Calculated properties

| formula | space group | case | method | remark | result |
|---|---|---|---|---|---|
| BePb3S4 | C2/m | - | PET-OMat-S (machine-learned potential) | - | mean atomic volume 27 A^3/atom |
| Fe3Co2 | Fmmm | - | EAM (force field) | - | mean atomic volume 11 A^3/atom |
| Ga2AlAs3 | P31m | - | PET-OMat-S (machine-learned potential) | - | formation enthalpy -0.4 eV per atom |
| Tl3VO4 | Imm2 | +0.75% uniaxial strain along [100] | DFT-PBEsol | - | strain energy per atom 0.162 meV atom⁻¹; axial stress under uniaxial loading (tensile positive) 0.362 GPa |
| SnSeS4 | P2/m | at 2 GPa | optB88-vdW | without LO-TO splitting | highest phonon wavenumber at q = 0 (without LO–TO splitting) 329 cm^-1 |
| L12 NiAu3 | Pm-3m | - | PET-OMat-S (machine-learned potential) | - | energy relative to the P4/mmm phase 41.53 meV atom⁻¹ |
| KNbO2 | R3m | - | DFT-r2SCAN | - | formation enthalpy -2.3 eV per atom |
| Sr2PdO4 | Cmmm | - | WC | - | calculated E_g 0.7 eV |